Q: What does r²SCAN+rVV10 give for triclinic Zn<sub>3</sub>Al(Br<sub>3</sub>)(OH)<sub>8</sub> (P-1)?
A: The ρ<sub>calc</sub> is 3.65 g/cm^3 and the cohesive energy E<sub>c</sub> is 3.76 eV/atom.

Q: What does r²SCAN with the coupling to phonons give for hexagonal Ni<sub>5</sub>Si<sub>3</sub> (P6<sub>3</sub>/mcm)?
A: The electronic heat capacity coefficient calculated with r2SCAN, after any correction for spin-orbit interaction is 9.07 mJ/(mol K²).

Q: What does r2SCAN give for rhombohedral KNbO<sub>3</sub>?
A: The static relative permittivity is 34.3.
In the lab, KNbO3 (Amm2) shows a static permittivity of 700 (293 K, approximate value).

Task: estimate the r2SCAN result for ZnSc8Ti9N18 (R3m).
Answer: magnetic moment 0.00 Bohr magnetons per atom

Task: estimate the phonons at Γ and the response to a field (r²SCAN) result for cinnabar HgTe (P3121) (temperature: 600, bands: hse06, carriers: holes, doping: 19).
Answer: zero-frequency dielectric constant ε(0) given to AMSET 28.9 and effective polar phonon frequency in energy units 9 meV

Task: estimate the DD-RSH-CAM with spin-orbit coupling result for monoclinic SrPtH<sub>4</sub> (C2/c).
Answer: theoretical energy gap 3.90 eV

Q: What does r2SCAN give for X2-Lu<sub>2</sub>SiO<sub>5</sub>?
A: The E<sub>form</sub> is -3.62 eV/atom.

Q: What does r²SCAN+U give for triclinic LaGdCuTiO<sub>6</sub> (P-1)?
A: The shear modulus is 62 GPa and the E is 165 GPa.

Q: What does r2SCAN give for trigonal MoBS (P-3m1)?
A: The theoretical energy gap is 0.00 eV.

Q: What does phonons at Γ and the response to a field (r²SCAN+rVV10) give for cubic Li<sub>2</sub>CuSb (F-43m) (temperature: 600, bands: hse06, carriers: holes, doping: 19)?
A: The zero-frequency dielectric constant ε(0) given to AMSET is 21.5 and the effective polar phonon frequency in energy units is 32 meV.

Task: estimate the r²SCAN+U result for rhombohedral ScCm<sub>7</sub>Mo<sub>6</sub>O<sub>30</sub> (R-3).
Answer: mean atomic volume 13.5 Å³/atom

Task: estimate the r²SCAN's bands fitted to HSE06's (with spin-orbit coupling) result for pyrite-type MgTe<sub>2</sub> (temperature: 600, bands: hse06, doping: 21).
Answer: E<sub>g</sub> used (HSE06+SOC, < 0 for band overlap) 1.78 eV